Relaxed structures from a DFT study of Cr on La's site in La2O3 (P-3m1)

They can include metastable forms, forms that only their symmetry keeps from distorting, and reference structures, such as a clean host or a free molecule. Many lattices were held, and may come from another functional. Learned potentials proposed many of the starting structures, and made any amorphous part.

A supercell with the defect (1 Cr, 47 La and 72 O atoms, charge -2, net moment 5 μB), relaxed in HSE06:
120
Lattice="0 13.6321 0 11.8057 -6.816 0 0 -6.816 -12.254" pbc="T T T"
O 7.914 -6.835 -12.211
O 1.959 -3.038 -12.161
O 7.825 -0.032 -12.183
O 0.012 0.087 -12.218
O 4.174 -6.96 -12.141
O 11.547 -0.158 -12.133
La 11.803 -11.337 -10.782
La 9.831 -7.954 -10.751
La 3.937 -4.515 -10.79
La 5.93 -1.145 -10.751
La 1.957 5.733 -10.82
La 5.888 -7.952 -10.746
La 7.881 -4.581 -10.733
La 1.962 -1.108 -10.716
La 9.853 -1.134 -10.732
La 7.863 2.228 -10.74
La 0.003 2.267 -10.707
La 3.931 2.279 -10.716
O 1.97 -5.625 -10.165
O 7.885 -9.144 -10.117
O 11.785 -9.067 -10.05
O 5.902 -5.656 -10.067
O 9.855 -5.688 -10.051
O 7.867 -2.333 -10.094
O 3.955 -2.247 -10.064
O 5.881 1.13 -10.07
O 1.972 1.203 -10.051
O 9.838 1.16 -10.052
O 0.033 4.52 -10.055
O 3.9 4.527 -10.072
O 9.768 -7.979 -8.35
O 5.978 -1.164 -8.36
O 1.965 5.782 -8.401
O 5.907 -7.948 -8.293
O 7.871 -4.57 -8.28
O 0.002 -4.537 -8.319
O 3.935 -4.533 -8.332
O 9.84 -1.132 -8.27
O 7.866 2.25 -8.293
O 1.968 -1.093 -8.214
O 0.011 2.263 -8.203
O 3.929 2.27 -8.219
La 5.886 -5.673 -7.656
La 7.895 -2.305 -7.654
La 3.981 -2.239 -7.656
La 7.847 4.513 -7.669
La 0.059 4.579 -7.655
La 3.88 4.584 -7.668
La 1.971 8.001 -7.688
La 11.766 -9.059 -7.65
La 9.841 -5.73 -7.622
La 5.9 1.083 -7.636
La 9.85 1.145 -7.649
La 1.975 1.157 -7.548
O 1.991 3.74 -6.258
O 11.54 -6.986 -6.215
O 4.219 -0.156 -6.236
O 7.862 -6.845 -6.086
O 1.971 -3.385 -6.098
O 5.908 -3.406 -6.127
O 9.808 -3.419 -6.065
O 7.862 -0.015 -6.083
O 5.906 3.397 -6.069
O 9.811 3.392 -6.129
O 0.023 6.853 -6.127
O 3.924 6.863 -6.141
O 1.981 1.147 -4.895
La 1.953 -1.186 -4.65
La 9.81 -7.971 -4.625
La 7.889 -4.556 -4.586
La 3.94 -4.525 -4.604
La 11.774 -4.525 -4.615
La 9.839 -1.151 -4.592
La 5.912 -1.136 -4.615
La 3.986 2.329 -4.645
La 7.861 2.254 -4.591
La 11.801 2.275 -4.604
La 1.968 5.729 -4.642
La 5.91 5.685 -4.595
O 9.852 -5.694 -3.957
O 3.92 -2.258 -3.954
O 0.014 4.546 -3.983
O 11.795 4.541 -3.966
O 3.934 4.572 -3.969
O 1.972 8.008 -3.954
O 7.894 -2.296 -3.927
O 5.884 1.148 -3.94
O 9.837 1.124 -3.942
O 7.836 4.512 -3.929
O 5.905 7.96 -3.939
O 0.108 2.218 -2.269
O 5.944 -1.153 -2.175
O 1.898 -1.055 -2.224
O 3.835 2.309 -2.218
O 11.796 2.29 -2.18
O 1.959 5.735 -2.221
O 9.8 5.662 -2.187
O 3.943 9.128 -2.175
O 7.914 -4.57 -2.139
O 9.871 -1.162 -2.147
O 7.844 2.243 -2.146
O 5.89 5.683 -2.149
Cr 2.373 0.91 -2.044
La 9.968 -5.696 -1.534
La 7.892 -2.292 -1.513
La 3.909 -2.199 -1.535
La 5.813 1.122 -1.53
La 9.85 1.129 -1.504
La 0.082 4.459 -1.542
La 3.869 4.549 -1.521
La 7.852 4.524 -1.512
La 11.798 4.586 -1.521
La 1.969 7.987 -1.516
La 5.897 7.971 -1.505
O 1.965 10.298 -0.053
O 9.956 -3.468 -0.028
O 5.832 3.373 -0.019
O 9.827 3.368 0
O 3.908 6.882 -0.01
O 5.915 10.189 -0.002

A supercell with the defect (1 Cr, 47 La and 72 O atoms, charge -2, net moment 3 μB), relaxed in HSE06:
120
Lattice="0 13.6321 0 11.8057 -6.816 0 0 -6.816 -12.254" pbc="T T T"
O 5.954 -10.222 -12.225
O 9.8 -10.192 -12.154
O 7.913 -6.842 -12.234
O 11.784 -6.767 -12.223
O 9.794 -3.426 -12.225
O 3.942 0.036 -12.247
O 7.822 -0.04 -12.236
O 1.923 3.391 -12.241
O 1.958 -3.093 -12.101
O 11.522 -0.195 -12.12
La 3.863 -4.513 -10.859
La 11.786 -11.343 -10.8
La 5.921 -7.964 -10.767
La 1.892 5.695 -10.836
La 9.838 -7.946 -10.706
La 11.8 -4.552 -10.722
La 7.853 -4.537 -10.749
La 1.966 -1.136 -10.712
La 5.908 -1.13 -10.714
La 9.83 -1.144 -10.713
La 3.927 2.289 -10.747
La 7.872 2.29 -10.72
O 1.936 -5.681 -10.165
O 5.849 -5.679 -10.18
O 3.909 4.588 -10.163
O 3.963 -2.278 -10.061
O 5.903 1.15 -10.059
O 1.972 1.177 -10.055
O 9.819 1.155 -10.058
O 7.86 -9.066 -10.043
O 11.78 -9.082 -10.037
O 9.821 -5.675 -10.046
O 7.827 -2.291 -10.024
O 0.001 4.516 -10.04
O 3.903 -4.561 -8.378
O 5.883 -7.943 -8.35
O 7.842 -4.566 -8.315
O 11.792 -4.553 -8.275
O 0 -4.544 -8.349
O 1.985 -1.141 -8.262
O 9.838 -1.143 -8.253
O 3.948 2.303 -8.322
O 7.874 2.293 -8.274
O 1.954 5.677 -8.333
O 9.848 -7.941 -8.229
O 5.885 -1.114 -8.241
La 5.866 -5.669 -7.699
La 3.936 -2.32 -7.651
La 9.847 1.138 -7.651
La 3.92 4.554 -7.678
La 1.946 7.951 -7.695
La 9.821 -5.654 -7.622
La 0.024 -2.289 -7.632
La 7.852 -2.284 -7.615
La 1.971 1.154 -7.621
La 5.903 1.166 -7.63
La 0.005 4.531 -7.635
La 7.841 4.572 -7.63
O 1.969 -3.495 -6.19
O 5.867 -3.486 -6.199
O 9.772 -3.428 -6.154
O 5.921 3.465 -6.178
O 0.029 6.842 -6.153
O 7.823 -6.826 -6.149
O 0.103 0.034 -6.065
O 7.893 0.024 -6.123
O 3.912 0.078 -6.076
O 2.001 3.364 -6.138
O 9.896 3.387 -6.102
O 3.936 6.799 -6.147
La 9.867 -7.98 -4.623
La 3.944 -4.586 -4.624
La 7.87 -4.568 -4.612
La 5.858 -1.084 -4.562
La 9.836 -1.15 -4.618
La 7.934 2.273 -4.621
La 1.982 5.681 -4.622
La 5.901 5.659 -4.619
La 0.028 9.093 -4.611
La 2.027 -1.065 -4.544
La 0.028 2.236 -4.489
La 3.931 2.218 -4.539
O 9.826 -5.73 -3.998
O 3.953 -2.364 -4.005
O 7.869 -2.29 -3.997
O 9.873 1.115 -3.959
O 6 1.193 -3.981
O 3.931 4.526 -3.952
O 7.874 4.541 -3.984
O 0.025 4.556 -4.013
O 5.908 7.933 -3.95
O 0.046 11.371 -3.965
O 1.975 7.949 -3.95
O 1.972 1.157 -3.767
O 7.887 -4.579 -2.17
O 11.59 -4.434 -2.16
O 6.022 -1.191 -2.161
O 9.868 -1.147 -2.187
O 7.906 2.268 -2.174
O 9.822 5.641 -2.225
O 1.972 5.712 -2.205
O 5.895 5.674 -2.185
O 0.001 9.097 -2.171
O 3.947 9.082 -2.158
O 1.946 -1.133 -2.087
O 3.935 2.308 -2.065
Cr 2.798 0.67 -1.938
La 3.977 -2.231 -1.57
La 5.906 1.097 -1.558
La 9.872 -5.736 -1.514
La 7.938 -2.315 -1.524
La 9.858 1.124 -1.512
La 0.049 4.523 -1.519
La 7.851 4.529 -1.521
La 3.907 4.553 -1.513
La 11.801 4.574 -1.514
La 5.908 7.934 -1.513
La 1.973 7.976 -1.512
O 3.902 0.024 -0.217
O 5.935 3.463 0
